4H-carborundum, complex of phosphorus at the silicon position and fluorine at the carbon position, 4H polytype, charge 0, on the Si site with 4 C at 1.89 to 1.90 Å and the C site with 4 Si at 1.89 Å, atom: P with 3 C at 1.85 to 1.88 Å, part of the defect | PBEsol ΔSCF on r2SCAN geometries (remark: such values missed their lab check, which had only other elements) | P 2p XPS chemical shift vs. P on the Si site (q = +1): -2.31 eV